DFT results

molybdenum diphosphide [Cmc2_1], Se dopant on a Mo site, 1 out of 12 | DFT (PBEsol) | substitution energy 4.4 eV
VZrTe4 [P2/m], nanosheet, 1-layer-thick film | r²SCAN+D3(BJ) | cleavage energy Ecl 0.4 J m-2
NiTiZr2 [P4mm], (110) slab, film thickness 6.5 Å | r2SCAN meta-GGA | mean distance to the closest neighbouring atom 2.637 Å | slab thickness d between the centres of the outermost atoms 4.560 Å | minimum atomic pair distance r_min 2.432 Å
InCu5 [P-62m], Cd dopant on an In site, 1 out of 6 | DFT (PBEsol) | D(E) averaged from about 0.4 eV below to about 0.4 eV above EF 0.268 states/eV per atom
Al4Ir2Mn, thin film exposing the (0001) face, approximately 13 Å thick, indexed in the ordered unit cell, with Ga on the outermost Al sites | DFT-LDA | magnetic moment per atom 0.4 μB/atom
Mo5Ti2Ta [P4_2/mmc] | DFT (PBEsol) | elastic Debye temperature θD 329.2 K
MnSe [P63mc], (10-10) surface, 10.8 Å film | HSE06 hybrid DFT (remark: not the ground state) | surface energy σ 0.4 J m-2
O3-nickel dioxide, nanosheet, 3 layers thick | DFT-LDA | ionisation energy 8.2 eV